Simulation summary

formula	space group	case	functional	remark	displacement d_max of the most displaced host atom [Å]
Mg2CdZn3O6	Pm	neutral Cd interstitial, 24-atom cell	DFT (r2SCAN)	-	2.013
triclinic Ba2 La1 O6 Ru1	P-1	neutral oxygen monovacancy (site 3 of 3), 30-atom cell	DFT (r2SCAN)	not the ground state	0.473
triclinic Cd3 K2 P4 Sn1	P1	neutral copper interstitial defect, 30-atom cell	DFT (r2SCAN)	-	0.365
tetragonal Ca2 Mg5 Y1	I4/mmm	neutral calcium self-interstitial, 32-atom cell	DFT (r2SCAN)	-	3.047
SnS	P21/m	neutral O interstitial, 32-atom cell	r2SCAN+rVV10	-	0.650
trigonal Ba1 Bi1 H1 Mg1	P3m1	neutral bismuth self-interstitial, 32-atom cell	DFT (r2SCAN)	-	1.703
trigonal F6 Li1 Ru1	P312	neutral helium interstitial defect, 24-atom cell	DFT (r2SCAN)	-	0.068
rhombohedral Cd4 S1 Se2 Te1	R3m	neutral fluorine interstitial defect, 48-atom cell	DFT (r2SCAN)	-	0.737